Calculated properties

IrWO5 (Amm2) (+1% uniaxial strain along [010]) was studied in r2SCAN meta-GGA, where its first-shell O bond distance (max.) equals 2.073 Å and its average strain perpendicular to the loading direction equals -0.157 %.

Within DFT (PBE), CuWO4 (P-1) (-0.5% uniaxial strain along [010]) is found to have a first-shell O bond distance (max.) of 2.040 Å and an average strain perpendicular to the loading direction of 0.177 %.

Hf2ZrNbO8 (#25) (under biaxial strain of -2% in the (001) plane) was studied in DFT (PBEsol), where its first-shell O bond distance (max.) equals 2.631 Å and its ε⊥ (normal to the (001) plane) equals 1.055 %.

Within DFT (PBEsol), ordered Ge0.5Si0.5O2 (#20) (+2% [001] uniaxial strain) is found to have a first-shell O bond distance (max.) of 1.742 Å and an average strain perpendicular to the loading direction of -0.078 %.

TiSiO4 (Cmmm) (-1.6% biaxial strain in the (010) plane) was studied in DFT (PBE), where its first-shell O bond distance (max.) equals 2.022 Å and its ε⊥ (normal to the (010) plane) equals 0.303 %.

Within DFT (PBE), BiSbO4 (#65) (pressurized to 4 GPa) is found to have a first-shell O bond distance (max.) of 2.092 Å and a volume change of -2.755 %.

Within DFT (PBEsol), TiGeO4 (#14) (-3% [100] uniaxial strain) is found to have a first-shell O bond distance (max.) of 1.958 Å and an average strain perpendicular to the loading direction of 0.984 %.

CuMnO2 (#2) (pressurized to 5 GPa) was studied in DFT (PBEsol), where its first-shell O bond distance (max.) equals 1.920 Å and its volume change equals -4.258 %.

W2O3S3 (#35) (pressurized to 2 GPa) was studied in rev-vdW-DF2, where its first-shell O bond distance (max.) equals 1.889 Å and its volume change equals -12.29 %.

Within DFT (PBEsol), monoclinic Cd3TeO6 (under biaxial strain of -1.5% in the (010) plane) is found to have a first-shell O bond distance (max.) of 1.959 Å and an ε⊥ (normal to the (010) plane) of 1.435 %.

Within r2SCAN meta-GGA, Na2H8AsPO10 (#6) (pressurized to 9 GPa) is found to have a first-shell O bond distance (max.) of 1.698 Å and a volume change of -14.98 %.

Within r2SCAN meta-GGA, SiO2 (#20) (+3% [001] uniaxial strain) is found to have a first-shell O bond distance (max.) of 1.614 Å and an average strain perpendicular to the loading direction of 0.111 %.

Within DFT (PBEsol), Te2P2O9 (#9) (+1.5% [100] uniaxial strain) is found to have a first-shell O bond distance (max.) of 1.923 Å and an average strain perpendicular to the loading direction of -0.396 %.

Ta2O5 (#55) (under biaxial strain of -2% in the (001) plane) was studied in DFT (PBEsol), where its first-shell O bond distance (max.) equals 2.028 Å and its ε⊥ (normal to the (001) plane) equals -0.620 %.

Within DFT (PBEsol), ScPb2NbO6 (#25) is found to have a first-shell O bond distance (max.) of 2.239 Å.

Within r2SCAN meta-GGA, Li4TiCO6 (C2) (-1% biaxial strain in the (001) plane) is found to have a first-shell O bond distance (max.) of 1.932 Å and an ε⊥ (normal to the (001) plane) of 1.478 %.

Within r2SCAN meta-GGA, BiAlO3 (#160) (remark: doubtful) is found to have a first-shell O bond distance (max.) of 1.977 Å.

RuV3O8 (Cmmm) (-0.5% uniaxial strain along [001]) was studied in DFT (PBE) (remark: doubtful), where its first-shell O bond distance (max.) equals 2.006 Å and its average strain perpendicular to the loading direction equals 0.142 %.

Within DFT (PBE), ZrSi2O6 (#21) (+2% [100] uniaxial strain) is found to have a first-shell O bond distance (max.) of 1.634 Å and an average strain perpendicular to the loading direction of -0.689 %.

Within r2SCAN meta-GGA, HfZrO4 (Pmmn) (+1.5% biaxial strain in the (001) plane) is found to have a first-shell O bond distance (max.) of 2.085 Å and an ε⊥ (normal to the (001) plane) of -0.585 %.

TiVP4O14 (#1) (under biaxial strain of +2% in the (001) plane) was studied in DFT (PBE), where its first-shell O bond distance (max.) equals 1.630 Å and its ε⊥ (normal to the (001) plane) equals -1.634 %.

ordered W0.5Mo0.5O3 (#51) (under biaxial strain of -1% in the (100) plane) was studied in DFT (PBE), where its first-shell O bond distance (max.) equals 1.913 Å and its ε⊥ (normal to the (100) plane) equals 0.125 %.

W2SO9 (Cmmm) was studied in DFT (PBE), where its first-shell O bond distance (max.) equals 1.918 Å.

ordered Zr0.25Ti0.75O2 (#1) (under biaxial strain of +1% in the (001) plane) was studied in DFT (PBE), where its first-shell O bond distance (max.) equals 2.181 Å and its ε⊥ (normal to the (001) plane) equals -0.988 %.

Within r2SCAN meta-GGA, ordered Mg0.5Zn0.5O (#59) (+3.6% [001] uniaxial strain) is found to have a first-shell O bond distance (max.) of 2.195 Å and an average strain perpendicular to the loading direction of -0.872 %.

Within r2SCAN meta-GGA, TaVMoO8 (Cm) (at 5 GPa) is found to have a first-shell O bond distance (max.) of 2.100 Å and a volume change of -3.029 %.

Within DFT (PBEsol), ordered Sn0.25Ge0.25Si0.5O2 (#6) (under biaxial strain of -2% in the (001) plane) is found to have a first-shell O bond distance (max.) of 2.090 Å and an ε⊥ (normal to the (001) plane) of 2.126 %.

HfNbTi2O8 (Pmmm) (-1.2% biaxial strain in the (001) plane) was studied in r2SCAN meta-GGA, where its first-shell O bond distance (max.) equals 2.049 Å and its ε⊥ (normal to the (001) plane) equals 0.533 %.

Within DFT (PBE), ordered W0.75Mo0.25O3 (#25) (+2.4% [010] uniaxial strain) is found to have a first-shell O bond distance (max.) of 1.922 Å and an average strain perpendicular to the loading direction of -0.917 %.

Within DFT (PBEsol), ordered Ge0.25Si0.75O2 (#5) (-2.4% [100] uniaxial strain) is found to have a first-shell O bond distance (max.) of 1.762 Å.

Within DFT (PBE), ordered Hf0.25Ti0.75O2 (#3) (under biaxial strain of +2.25% in the (001) plane) is found to have a first-shell O bond distance (max.) of 2.246 Å and an ε⊥ (normal to the (001) plane) of -1.866 %.

α-Bi2SeO5 (under biaxial strain of -4.5% in the (100) plane) was studied in r2SCAN+D3(BJ), where its first-shell O bond distance (max.) equals 2.429 Å and its ε⊥ (normal to the (100) plane) equals 4.381 %.